[RhCl(H₂O)₅]²⁺ + Cl⁻ = [RhCl₂(H₂O)₄]⁺ + H₂O in aqueous solution by PBE0-D3(BJ)/SMD//B3LYP-D4 with no outer waters (remark: the same calculation in ωB97M-V/SMD missed its lab check; the method's mean absolute error on like measurements is 8.8 log units) -> log K for binding at 25 °C 14.6
reaction [Zn(H₂O)₆]²⁺ + C₆H₅N₃ ⇌ [Zn(C₆H₅N₃)(H₂O)₅]²⁺ + H₂O in aqueous solution, ligand, in any protonation state: benzotriazole by ωB97M-V/C-PCM//B3LYP-D4 with no outer waters (remark: the same calculation in ωB97M-V/SMD missed its lab check) -> log K for binding at 25 °C -0.5